Relaxed structures from a DFT study of a Si dangling bond (backed by three C) near the interface of nitrided SiO2 on the polar faces of 4H-SiC

They can include metastable forms and reference structures, such as a clean host or a free molecule. Learned potentials proposed many of the starting structures, and made any amorphous part.

A reaction's end (C83H4N13O62SSi122, net moment 1 μB), relaxed in r2SCAN under constraints:
285
Lattice="11.0972 0 0 -0.4268 11.089 0 -0.4669 -0.38 26.8402" pbc="T T T"
C 7.985 0.705 0.542
C 2.027 2.059 0.709
C 6.342 6.517 0.75
C 3.287 7.291 0.689
C 0.21 7.949 0.679
C 10.131 2.94 0.792
N 5.004 1.379 0.919
C 1.217 5.059 0.86
N 8.374 8.788 0.881
N 5.405 9.569 0.861
N 2.449 10.251 0.936
N 10.543 10.972 0.892
N 7.094 3.61 0.964
N 4.192 4.286 0.967
N 9.25 5.825 1
Si 7.103 10.01 1.248
Si 9.729 1.137 1.304
Si 6.68 1.905 1.346
Si 5.027 7.855 1.275
Si 1.994 8.552 1.327
Si 10.046 9.29 1.288
Si 1.576 0.325 1.355
Si 3.757 2.59 1.357
Si 0.765 3.333 1.421
Si 8.777 4.137 1.423
Si 5.841 4.779 1.429
Si 2.945 5.517 1.421
Si 8.049 7.078 1.398
Si 4.138 10.76 1.356
Si -0.158 6.251 1.46
C 1.575 0.38 3.244
C 9.681 1.136 3.208
C 6.707 1.859 3.237
C 4.992 7.776 3.192
C 1.99 8.499 3.224
C 10.123 9.241 3.203
C 7.126 10.031 3.179
C 4.14 10.736 3.243
C 3.711 2.594 3.253
C 0.744 3.336 3.287
C 8.829 4.09 3.291
C 5.854 4.831 3.295
C 2.881 5.566 3.289
C -0.121 6.29 3.311
C 7.978 7.059 3.272
Si 8.835 10.489 3.838
Si 6.274 0.143 3.871
Si 3.284 0.872 3.885
Si 0.297 1.607 3.879
Si 8.405 2.355 3.883
Si 5.423 3.092 3.893
Si 2.451 3.831 3.907
Si 10.545 4.563 3.915
Si 7.555 5.331 3.914
Si 4.581 6.066 3.898
Si 1.589 6.789 3.901
Si 9.688 7.541 3.898
Si 6.697 8.3 3.853
Si 3.708 9.008 3.857
Si 0.719 9.741 3.867
C 8.832 10.483 5.746
C 6.271 0.141 5.774
C 3.285 0.876 5.78
C 0.296 1.61 5.771
C 8.408 2.354 5.777
C 5.427 3.097 5.782
C 2.443 3.837 5.79
C 10.544 4.572 5.795
C 7.553 5.328 5.795
C 4.576 6.067 5.786
C 1.583 6.794 5.791
C 9.684 7.54 5.785
C 6.691 8.286 5.762
C 3.706 9.007 5.766
C 0.722 9.739 5.765
Si 1.576 0.374 6.391
Si 9.685 1.113 6.385
Si 6.702 1.863 6.407
Si 3.723 2.603 6.404
Si 0.731 3.338 6.4
Si 8.829 4.088 6.399
Si 5.847 4.827 6.413
Si 2.871 5.566 6.407
Si -0.133 6.307 6.402
Si 7.974 7.053 6.409
Si 4.99 7.788 6.409
Si 2.002 8.517 6.412
Si 10.112 9.262 6.402
Si 7.124 10.002 6.397
Si 4.136 10.733 6.404
C 1.577 0.37 8.272
C 9.684 1.109 8.266
C 6.7 1.868 8.298
C 3.726 2.608 8.283
C 0.73 3.341 8.281
C 8.821 4.094 8.272
C 5.841 4.827 8.302
C 2.871 5.567 8.286
C -0.14 6.313 8.28
C 7.974 7.05 8.303
C 4.986 7.783 8.302
C 1.998 8.517 8.312
C 10.111 9.266 8.298
C 7.121 10 8.293
C 4.133 10.733 8.302
Si -0.123 -0.101 8.928
Si 7.98 0.636 8.925
Si 4.991 1.372 8.931
Si 2.028 2.084 8.882
Si 10.087 2.843 8.859
Si 7.124 3.599 8.928
Si 4.138 4.332 8.941
Si 1.156 5.1 8.883
Si 9.26 5.811 8.926
Si 6.265 6.552 8.936
Si 3.279 7.285 8.945
Si 0.283 8.027 8.943
Si 8.405 8.777 8.932
Si 5.413 9.501 8.937
Si 2.423 10.241 8.946
C 2.036 2.074 10.744
C 10.078 2.843 10.709
C 1.155 5.112 10.745
C -0.118 -0.092 10.837
C 7.98 0.643 10.822
C 4.985 1.374 10.828
C 7.129 3.606 10.823
C 9.261 5.809 10.831
C 6.266 6.552 10.834
C 8.405 8.785 10.829
C 5.405 9.492 10.839
C 4.138 4.335 10.852
C 3.265 7.277 10.851
C 0.267 8.024 10.853
C 2.415 10.236 10.86
Si 0.724 3.34 11.148
Si 9.701 1.152 11.432
Si 6.693 1.883 11.437
Si 8.857 4.07 11.432
Si 7.978 7.056 11.439
Si 7.112 10.01 11.444
Si 1.582 0.4 11.5
Si 3.696 2.607 11.459
Si 5.857 4.83 11.476
Si 2.834 5.547 11.483
Si -0.131 6.283 11.485
Si 4.97 7.757 11.479
Si 1.971 8.503 11.48
Si 10.107 9.286 11.476
Si 4.132 10.735 11.458
C 0.726 3.334 12.873
C 9.717 1.181 13.332
C 6.678 1.897 13.306
C 8.893 4.058 13.347
C 7.981 7.071 13.314
C 7.104 10.024 13.332
C 3.68 2.618 13.37
C 5.896 4.842 13.395
C 2.811 5.51 13.42
C -0.139 6.26 13.443
C 4.942 7.728 13.395
C 1.948 8.493 13.363
C 10.097 9.316 13.392
C 4.129 10.724 13.351
C 1.583 0.422 13.496
Si 6.247 0.175 13.946
Si 0.351 1.845 13.899
Si 8.4 2.371 13.927
Si 2.204 3.743 13.888
Si -0.383 4.388 13.899
Si 7.656 5.335 13.933
Si 6.664 8.285 13.944
Si 3.662 8.997 13.917
Si 8.796 10.568 13.941
Si 3.326 0.897 14.012
Si 5.413 3.138 13.991
Si 9.665 7.585 13.966
Si 4.535 5.966 14.052
Si 1.558 6.742 14.081
Si 0.701 9.751 14.075
C 0.728 3.303 15.193
O 7.991 5.407 15.543
O 3.428 8.976 15.534
O 3.632 0.983 15.639
O 8.396 2.213 15.573
O 8.549 10.762 15.581
N 6.301 0.462 15.681
O 4.506 5.673 15.693
N 9.508 7.749 15.687
N 5.361 3.122 15.752
N 0.707 9.436 15.828
N 1.633 6.808 15.863
S 6.308 8.304 16.03
Si 7.917 0.781 16.201
Si 5.05 1.487 16.3
H 0.712 3.277 16.282
Si 2.107 8.454 16.301
Si 9.013 6.275 16.445
H 7.476 8.847 16.396
Si 4.996 4.509 16.735
O 10.4 5.422 16.696
Si -0.63 8.759 16.714
Si 0.633 6.252 17.185
H 4.605 9.995 17.458
O 6.122 5.173 17.708
O 0.038 7.676 17.737
O 7.901 0.84 17.785
O 3.908 3.946 17.845
O 8.302 6.671 17.813
O 2.573 8.446 17.827
O 9.714 9.652 17.844
O 4.923 1.547 17.919
O 1.185 5.654 18.611
Si 6.921 6.29 18.555
O 0.359 0.577 18.766
Si 4.011 2.609 18.771
O 6.053 7.633 18.805
O 2.539 1.988 18.999
Si 10.04 10.454 19.211
Si 7.657 0.393 19.313
Si 2.502 8.845 19.378
O 6.109 10.309 19.43
O 2.15 10.42 19.454
Si 1.757 0.722 19.58
O 9.075 -0.16 19.813
Si 5.58 8.804 19.811
O 7.461 5.699 19.951
Si 0.708 6.366 20.032
O 3.983 8.724 19.994
O 10.168 6.198 20.135
O 1.458 7.826 20.103
O 7.431 1.755 20.151
O 4.655 2.832 20.229
O -0.36 9.781 20.551
Si 8.837 5.5 20.782
O 8.985 3.878 20.95
O 1.373 0.868 21.163
O 6.203 8.4 21.24
Si 7.945 2.703 21.376
O 1.223 5.636 21.39
Si 5.15 2.621 21.751
Si 0.208 10.654 21.824
O 6.573 3.378 21.937
O 5.449 1.071 22.153
O 8.576 6.184 22.215
O 7.601 10.396 22.161
O 8.664 1.804 22.518
Si 6.607 9.196 22.566
O 10.526 -0.011 22.788
O 4 3.117 22.759
O 1.284 9.905 22.78
Si 8.974 0.294 23.011
Si 1.308 5.775 22.993
O 5.322 9.825 23.307
O 2.354 6.922 23.438
Si 5.283 0.257 23.544
Si 7.736 6.615 23.505
O 7.349 8.173 23.529
O 1.843 4.369 23.556
O 6.402 5.708 23.658
O -0.089 6.12 23.721
O 3.718 0.242 23.861
Si 3.197 3.657 24.042
Si 2.045 10.36 24.145
O 8.605 -0.009 24.576
O 4.596 7.317 24.688
O 6.134 0.904 24.783
O 4.21 4.678 24.784
Si 5.304 5.862 24.823
O 8.644 6.5 24.816
Si 2.999 7.526 24.782
O 2.588 9.064 24.919
O 1.51 0.125 25.116
O 2.657 2.529 25.07
Si 10.142 6.04 25.087
O -0.05 2.145 25.199
O 8.28 2.364 25.339
Si 7.598 0.87 25.512
O 10.008 4.458 25.456
Si 1.429 1.646 25.674
Si 9.744 2.904 25.814
O 2.53 6.706 26.111
O -0.28 7.143 26.108
O 6.139 5.867 26.201
H 0.797 4.684 26.611

A reaction's end (C83H4N13O62SSi122, net moment 1 μB), relaxed in r2SCAN:
285
Lattice="11.0972 0 0 -0.4268 11.089 0 -0.4669 -0.38 26.8402" pbc="T T T"
C 7.987 0.706 0.546
C 2.03 2.059 0.711
C 3.29 7.29 0.69
C 0.213 7.948 0.679
C 10.134 2.939 0.794
C 6.343 6.516 0.752
N 5.006 1.379 0.92
C 1.219 5.059 0.862
N 8.376 8.788 0.881
N 5.407 9.568 0.862
N 2.451 10.251 0.937
N 10.545 10.972 0.893
N 7.097 3.609 0.966
N 4.195 4.285 0.968
N 9.253 5.824 0.999
Si 9.731 1.136 1.306
Si 6.681 1.905 1.35
Si 5.03 7.855 1.277
Si 1.996 8.552 1.327
Si 10.048 9.29 1.289
Si 7.105 10.009 1.25
Si 1.578 0.325 1.357
Si 3.759 2.59 1.359
Si 0.767 3.333 1.423
Si 8.779 4.137 1.425
Si 5.844 4.778 1.431
Si 2.947 5.516 1.423
Si 8.051 7.077 1.398
Si 4.14 10.759 1.357
Si -0.156 6.25 1.461
C 1.578 0.38 3.246
C 9.684 1.135 3.209
C 6.709 1.859 3.239
C 4.994 7.775 3.193
C 1.993 8.499 3.224
C 10.126 9.24 3.203
C 7.129 10.031 3.18
C 4.142 10.735 3.245
C 3.713 2.593 3.255
C 0.747 3.335 3.288
C 8.832 4.089 3.292
C 5.856 4.83 3.297
C 2.883 5.566 3.29
C -0.118 6.289 3.311
C 7.981 7.059 3.272
Si 8.838 10.488 3.84
Si 6.276 0.142 3.873
Si 3.287 0.871 3.887
Si 0.3 1.606 3.881
Si 8.407 2.355 3.884
Si 5.426 3.092 3.895
Si 2.454 3.831 3.909
Si 10.547 4.563 3.916
Si 7.557 5.33 3.915
Si 4.584 6.065 3.9
Si 1.592 6.789 3.902
Si 9.69 7.54 3.899
Si 6.7 8.3 3.854
Si 3.71 9.008 3.858
Si 0.722 9.74 3.868
C 8.834 10.483 5.747
C 6.274 0.141 5.775
C 3.288 0.876 5.782
C 0.299 1.61 5.772
C 8.41 2.353 5.777
C 5.43 3.096 5.783
C 2.446 3.837 5.792
C 10.547 4.572 5.795
C 7.556 5.327 5.796
C 4.579 6.066 5.787
C 1.587 6.794 5.791
C 9.687 7.54 5.785
C 6.693 8.285 5.763
C 3.709 9.007 5.767
C 0.725 9.739 5.766
Si 1.579 0.373 6.392
Si 9.688 1.112 6.387
Si 6.705 1.862 6.409
Si 3.725 2.603 6.405
Si 0.734 3.338 6.402
Si 8.831 4.086 6.398
Si 5.85 4.827 6.414
Si 2.874 5.566 6.408
Si -0.129 6.307 6.402
Si 7.977 7.053 6.41
Si 4.992 7.788 6.41
Si 2.006 8.516 6.414
Si 10.115 9.261 6.403
Si 7.126 10.002 6.398
Si 4.139 10.732 6.406
C 1.58 0.37 8.274
C 9.686 1.109 8.268
C 6.703 1.867 8.3
C 3.729 2.608 8.285
C 0.733 3.341 8.283
C 8.824 4.092 8.27
C 5.844 4.826 8.303
C 2.874 5.567 8.288
C -0.135 6.314 8.278
C 7.978 7.049 8.303
C 4.989 7.783 8.303
C 2.002 8.517 8.313
C 10.115 9.266 8.297
C 7.123 10 8.294
C 4.136 10.732 8.304
Si -0.121 -0.101 8.929
Si 7.983 0.634 8.928
Si 4.994 1.371 8.934
Si 2.03 2.084 8.883
Si 10.089 2.843 8.861
Si 7.128 3.598 8.928
Si 4.14 4.332 8.941
Si 1.16 5.101 8.885
Si 9.266 5.808 8.921
Si 6.268 6.552 8.936
Si 3.283 7.284 8.949
Si 0.286 8.027 8.943
Si 8.408 8.778 8.932
Si 5.417 9.501 8.941
Si 2.426 10.241 8.948
C 2.038 2.075 10.746
C 10.081 2.843 10.712
C 1.159 5.113 10.748
C -0.116 -0.091 10.838
C 7.983 0.641 10.826
C 4.988 1.374 10.83
C 7.133 3.606 10.824
C 9.269 5.805 10.819
C 6.268 6.552 10.831
C 8.407 8.787 10.825
C 5.408 9.492 10.844
C 4.141 4.335 10.852
C 3.271 7.277 10.856
C 0.27 8.025 10.852
C 2.418 10.236 10.862
Si 0.726 3.342 11.15
Si 9.703 1.152 11.434
Si 6.697 1.882 11.438
Si 8.861 4.074 11.433
Si 7.986 7.053 11.425
Si 1.583 0.401 11.5
Si 3.698 2.607 11.459
Si 5.859 4.831 11.472
Si 2.838 5.548 11.486
Si -0.129 6.284 11.484
Si 4.979 7.759 11.489
Si 1.974 8.502 11.481
Si 10.108 9.286 11.473
Si 7.114 10.006 11.454
Si 4.135 10.735 11.461
C 0.727 3.337 12.876
C 9.718 1.184 13.335
C 6.681 1.9 13.31
C 8 7.058 13.28
C 7.104 10.024 13.343
C 3.681 2.62 13.37
C 8.895 4.064 13.357
C 5.895 4.845 13.39
C 2.816 5.512 13.431
C -0.137 6.262 13.444
C 4.948 7.732 13.412
C 1.948 8.495 13.364
C 10.095 9.319 13.387
C 4.131 10.726 13.354
C 1.583 0.424 13.496
Si 6.25 0.177 13.947
Si 0.351 1.848 13.901
Si 8.403 2.375 13.931
Si 2.205 3.744 13.891
Si -0.381 4.394 13.902
Si 7.654 5.344 13.921
Si 3.662 8.999 13.923
Si 8.796 10.569 13.946
Si 3.326 0.898 14.01
Si 5.414 3.142 13.984
Si 4.542 5.974 14.048
Si 9.66 7.587 13.96
Si 6.687 8.271 13.955
Si 1.557 6.745 14.081
Si 0.697 9.753 14.07
C 0.729 3.309 15.197
O 7.927 5.461 15.544
O 3.394 8.995 15.536
O 3.632 0.986 15.637
O 8.398 2.227 15.579
O 8.555 10.776 15.584
N 6.305 0.479 15.687
N 5.354 3.132 15.748
O 4.553 5.71 15.707
N 9.472 7.773 15.679
N 0.683 9.444 15.825
N 1.616 6.813 15.864
Si 7.927 0.792 16.206
S 6.256 8.734 16.224
Si 5.046 1.498 16.295
H 0.715 3.283 16.287
Si 2.075 8.463 16.303
Si 8.97 6.312 16.444
H 5.646 7.547 16.362
Si 4.999 4.508 16.738
O 10.351 5.444 16.694
Si 10.433 8.78 16.707
H 5.267 9.336 17.031
Si 0.598 6.263 17.175
O 6.12 5.165 17.721
O 0.016 7.692 17.724
O 7.897 0.845 17.792
O 3.907 3.945 17.843
O 8.246 6.712 17.807
O 2.578 8.462 17.822
O 4.906 1.536 17.915
O 9.721 9.682 17.851
O 1.159 5.662 18.598
Si 6.905 6.277 18.588
O 0.318 0.622 18.805
Si 4.002 2.605 18.769
O 5.978 7.575 18.857
O 2.524 2 18.999
Si 10.024 10.468 19.226
Si 7.637 0.375 19.31
Si 2.475 8.86 19.372
O 6.081 10.29 19.402
O 2.11 10.433 19.428
Si 1.733 0.742 19.589
O 9.043 -0.192 19.825
Si 5.549 8.797 19.829
O 7.468 5.679 19.964
Si 0.697 6.368 20.026
O 3.951 8.757 20.005
O 10.159 6.189 20.137
O 1.435 7.833 20.09
O 7.415 1.734 20.157
O 4.65 2.82 20.226
O -0.365 9.798 20.562
Si 8.842 5.478 20.794
O 8.986 3.856 20.95
O 1.384 0.875 21.181
O 6.179 8.409 21.255
Si 7.937 2.686 21.375
O 1.222 5.644 21.384
Si 5.145 2.612 21.749
Si 0.209 10.662 21.836
O 6.568 3.372 21.931
O 5.446 1.064 22.157
O 8.58 6.162 22.226
O 7.606 10.382 22.174
O 8.652 1.794 22.523
Si 6.604 9.192 22.583
O 10.528 -0.003 22.801
O 3.996 3.112 22.755
O 1.284 9.905 22.787
Si 8.973 0.288 23.021
Si 1.307 5.777 22.989
O 5.329 9.827 23.334
O 2.354 6.922 23.437
O 1.842 4.369 23.545
Si 7.737 6.6 23.513
O 7.347 8.156 23.53
Si 5.283 0.259 23.556
O 6.404 5.693 23.663
O -0.089 6.121 23.719
O 3.718 0.241 23.87
Si 3.192 3.654 24.038
Si 2.046 10.358 24.153
O 8.601 -0.012 24.586
O 4.597 7.311 24.681
O 6.133 0.915 24.79
O 4.205 4.673 24.781
Si 5.302 5.854 24.824
O 8.646 6.494 24.823
Si 3.002 7.523 24.782
O 2.591 9.06 24.922
O 1.51 0.121 25.123
O 2.651 2.528 25.066
Si 10.146 6.038 25.09
O -0.05 2.139 25.201
O 8.283 2.366 25.341
Si 7.598 0.874 25.518
O 10.017 4.456 25.456
Si 1.428 1.643 25.677
Si 9.747 2.903 25.817
O 2.535 6.702 26.112
O -0.275 7.143 26.108
O 6.135 5.863 26.202
H 0.8 4.682 26.612

A reaction's end (C83H4N13O62SSi122, net moment 1 μB), relaxed in r2SCAN:
285
Lattice="11.0972 0 0 -0.4268 11.089 0 -0.4669 -0.38 26.8402" pbc="T T T"
C 7.987 0.706 0.546
C 2.03 2.059 0.711
C 3.29 7.29 0.69
C 0.213 7.948 0.679
C 10.134 2.939 0.794
C 6.343 6.516 0.752
N 5.006 1.379 0.92
C 1.219 5.059 0.862
N 8.376 8.788 0.881
N 5.407 9.568 0.862
N 2.451 10.251 0.937
N 10.545 10.972 0.893
N 7.097 3.609 0.966
N 4.195 4.286 0.968
N 9.253 5.825 1
Si 9.731 1.136 1.306
Si 6.681 1.905 1.35
Si 5.03 7.855 1.277
Si 1.996 8.552 1.327
Si 10.048 9.29 1.289
Si 7.105 10.009 1.25
Si 1.578 0.325 1.357
Si 3.759 2.59 1.359
Si 0.767 3.333 1.423
Si 8.779 4.137 1.425
Si 5.844 4.778 1.431
Si 2.947 5.516 1.423
Si 8.051 7.077 1.398
Si 4.14 10.76 1.357
Si -0.156 6.251 1.461
C 1.578 0.38 3.246
C 9.684 1.135 3.209
C 6.71 1.859 3.239
C 4.994 7.775 3.193
C 1.993 8.499 3.224
C 10.126 9.241 3.203
C 7.129 10.031 3.18
C 4.142 10.735 3.245
C 3.713 2.593 3.255
C 0.747 3.335 3.289
C 8.832 4.09 3.292
C 5.856 4.83 3.297
C 2.883 5.566 3.29
C -0.118 6.289 3.311
C 7.981 7.059 3.272
Si 8.838 10.489 3.84
Si 6.276 0.142 3.873
Si 3.287 0.872 3.887
Si 0.3 1.606 3.881
Si 8.407 2.355 3.884
Si 5.426 3.092 3.895
Si 2.454 3.831 3.909
Si 10.547 4.563 3.916
Si 7.557 5.33 3.915
Si 4.584 6.065 3.9
Si 1.592 6.789 3.902
Si 9.69 7.54 3.899
Si 6.7 8.3 3.854
Si 3.71 9.008 3.858
Si 0.722 9.74 3.868
C 8.834 10.483 5.747
C 6.274 0.141 5.775
C 3.288 0.876 5.782
C 0.299 1.61 5.772
C 8.41 2.353 5.777
C 5.43 3.096 5.783
C 2.446 3.837 5.792
C 10.547 4.572 5.795
C 7.556 5.327 5.796
C 4.579 6.066 5.787
C 1.587 6.794 5.791
C 9.687 7.54 5.785
C 6.693 8.285 5.763
C 3.709 9.007 5.767
C 0.725 9.739 5.766
Si 1.579 0.373 6.392
Si 9.688 1.113 6.387
Si 6.705 1.863 6.409
Si 3.725 2.603 6.405
Si 0.734 3.338 6.402
Si 8.831 4.086 6.398
Si 5.85 4.827 6.414
Si 2.874 5.566 6.408
Si -0.129 6.307 6.402
Si 7.977 7.053 6.41
Si 4.992 7.788 6.41
Si 2.006 8.517 6.414
Si 10.115 9.261 6.403
Si 7.126 10.002 6.398
Si 4.139 10.732 6.406
C 1.58 0.37 8.274
C 9.686 1.109 8.268
C 6.703 1.867 8.3
C 3.729 2.608 8.285
C 0.733 3.342 8.283
C 8.824 4.092 8.27
C 5.844 4.826 8.303
C 2.874 5.567 8.288
C -0.135 6.314 8.278
C 7.978 7.049 8.303
C 4.989 7.783 8.303
C 2.002 8.517 8.313
C 10.115 9.266 8.297
C 7.123 10 8.294
C 4.136 10.732 8.304
Si -0.121 -0.1 8.929
Si 7.983 0.634 8.928
Si 4.994 1.372 8.934
Si 2.03 2.084 8.883
Si 10.089 2.843 8.861
Si 7.128 3.599 8.928
Si 4.14 4.332 8.941
Si 1.16 5.101 8.885
Si 9.266 5.808 8.921
Si 6.268 6.552 8.936
Si 3.283 7.284 8.949
Si 0.286 8.027 8.943
Si 8.408 8.778 8.932
Si 5.417 9.501 8.941
Si 2.426 10.241 8.948
C 2.038 2.075 10.746
C 10.081 2.843 10.712
C 1.159 5.114 10.748
C -0.116 -0.091 10.838
C 7.983 0.641 10.826
C 4.988 1.374 10.83
C 7.133 3.606 10.824
C 9.269 5.805 10.819
C 6.268 6.552 10.831
C 8.407 8.787 10.825
C 5.408 9.492 10.844
C 4.141 4.335 10.852
C 3.271 7.277 10.856
C 0.27 8.025 10.852
C 2.418 10.237 10.862
Si 0.726 3.342 11.15
Si 9.703 1.153 11.434
Si 6.697 1.883 11.438
Si 8.861 4.074 11.433
Si 7.986 7.053 11.425
Si 1.583 0.401 11.5
Si 3.698 2.607 11.459
Si 5.859 4.831 11.472
Si 2.838 5.548 11.486
Si -0.129 6.284 11.483
Si 4.979 7.76 11.489
Si 1.974 8.502 11.481
Si 10.108 9.286 11.473
Si 7.114 10.006 11.454
Si 4.135 10.735 11.461
C 0.727 3.337 12.876
C 9.718 1.184 13.335
C 6.681 1.9 13.309
C 7.999 7.058 13.28
C 7.104 10.024 13.343
C 3.681 2.62 13.369
C 8.895 4.064 13.357
C 5.895 4.845 13.39
C 2.816 5.512 13.431
C -0.137 6.262 13.444
C 4.948 7.732 13.411
C 1.948 8.495 13.364
C 10.095 9.319 13.387
C 4.131 10.725 13.354
C 1.583 0.424 13.496
Si 6.25 0.177 13.947
Si 0.351 1.849 13.901
Si 8.403 2.375 13.931
Si 2.205 3.744 13.891
Si -0.38 4.394 13.901
Si 7.654 5.344 13.921
Si 3.662 8.999 13.923
Si 8.796 10.569 13.946
Si 3.326 0.898 14.009
Si 5.414 3.142 13.984
Si 4.542 5.974 14.048
Si 9.66 7.588 13.96
Si 6.687 8.271 13.955
Si 1.557 6.745 14.081
Si 0.697 9.753 14.071
C 0.729 3.309 15.197
O 7.927 5.462 15.544
O 3.395 8.994 15.536
O 3.632 0.986 15.637
O 8.398 2.227 15.579
O 8.555 10.776 15.584
N 6.305 0.479 15.687
N 5.354 3.132 15.748
O 4.553 5.71 15.707
N 9.473 7.773 15.679
N 0.684 9.444 15.825
N 1.616 6.813 15.865
Si 7.926 0.792 16.206
S 6.259 8.735 16.223
Si 5.046 1.498 16.295
H 0.715 3.284 16.287
Si 2.075 8.463 16.303
Si 8.97 6.313 16.444
H 5.653 7.547 16.365
Si 4.999 4.508 16.738
O 10.352 5.445 16.694
Si 10.433 8.78 16.707
H 5.27 9.335 17.032
Si 0.598 6.263 17.176
O 6.12 5.165 17.721
O 0.016 7.692 17.725
O 7.897 0.845 17.791
O 3.907 3.944 17.843
O 8.245 6.713 17.807
O 2.578 8.463 17.822
O 4.906 1.535 17.915
O 9.721 9.682 17.85
O 1.159 5.661 18.598
Si 6.905 6.277 18.588
O 0.317 0.622 18.805
Si 4.002 2.604 18.769
O 5.976 7.574 18.856
O 2.524 2 19
Si 10.024 10.468 19.226
Si 7.636 0.375 19.309
Si 2.474 8.859 19.372
O 6.08 10.29 19.402
O 2.109 10.433 19.429
Si 1.733 0.742 19.589
O 9.042 -0.192 19.824
Si 5.549 8.796 19.829
O 7.468 5.679 19.964
Si 0.696 6.368 20.026
O 3.951 8.757 20.005
O 10.159 6.189 20.137
O 1.434 7.833 20.09
O 7.415 1.734 20.157
O 4.65 2.82 20.226
O -0.365 9.798 20.562
Si 8.842 5.478 20.794
O 8.985 3.856 20.95
O 1.384 0.875 21.181
O 6.178 8.408 21.255
Si 7.937 2.686 21.375
O 1.222 5.644 21.384
Si 5.145 2.612 21.749
Si 0.209 10.662 21.836
O 6.568 3.372 21.931
O 5.446 1.063 22.157
O 8.579 6.161 22.226
O 7.606 10.382 22.174
O 8.652 1.793 22.523
Si 6.604 9.192 22.582
O 10.527 -0.003 22.802
O 3.995 3.112 22.755
O 1.284 9.905 22.787
Si 8.973 0.288 23.021
Si 1.307 5.776 22.989
O 5.329 9.827 23.334
O 2.354 6.922 23.437
O 1.842 4.368 23.546
Si 7.737 6.6 23.513
O 7.347 8.156 23.529
Si 5.283 0.259 23.556
O 6.404 5.693 23.663
O -0.089 6.121 23.719
O 3.718 0.241 23.87
Si 3.192 3.654 24.038
Si 2.046 10.358 24.153
O 8.601 -0.012 24.586
O 4.597 7.311 24.681
O 6.133 0.915 24.79
O 4.205 4.673 24.781
Si 5.302 5.854 24.824
O 8.646 6.494 24.823
Si 3.002 7.523 24.782
O 2.591 9.06 24.922
O 1.51 0.121 25.123
O 2.651 2.527 25.066
Si 10.146 6.038 25.09
O -0.05 2.139 25.201
O 8.283 2.366 25.341
Si 7.598 0.874 25.518
O 10.017 4.456 25.456
Si 1.428 1.643 25.677
Si 9.747 2.903 25.817
O 2.535 6.702 26.112
O -0.275 7.143 26.108
O 6.135 5.863 26.202
H 0.8 4.682 26.612
